B3LYP-D4/C-PCM predicts that the fourth transition state in the aqueous cleavage of the Si-N bond of Si(CH3)(NH2)2-NHSiH3 (a cluster model of SiCN) by water (3 further explicit waters, in pure water, associative path; at this point: Si-N breaks) has a Si-N distance (bond to the leaving group) of 2.466 Å and a magnitude of the imaginary frequency of 136 cm-1.
B3LYP-D4/C-PCM predicts that the sixth intermediate in the aqueous cleavage of the Si-N bond of Si(NH2)2F-NHSiH3 (a cluster model of silicon nitride) by acetic acid (3 further explicit waters, etchant at 1 mol/L, associative path; at this point: adduct) has a Si-N distance (bond to the leaving group) of 1.987 Å.
B3LYP-D4/C-PCM gives TS1 for Si–N bond cleavage in Si(NH2)(OH)2–NHSiH3 (silicon nitride cluster model) by OH⁻ in water (3 further explicit waters, etchant at 1 mol/L, associative path; at this point: Si-O forms) a Si-N distance (bond to the leaving group) of 1.721 Å, a magnitude of the imaginary frequency of 121 cm-1, a Si-O distance (forming bond) of 2.579 Å and an angle between the forming bond and the bond to the leaving group of 78 degrees.
B3LYP-D4/C-PCM gives the second transition state in the aqueous cleavage of the Si-N bond of Si(OSiH3)(NH2)2-NHSiH3 (a cluster model of silicon oxynitride) by acid hydrolysis with H3O⁺ (3 further explicit waters, etchant at 1 mol/L, associative path; at this point: H transfer) a Si-N distance (bond to the leaving group) of 1.728 Å and a magnitude of the imaginary frequency of 533 cm-1.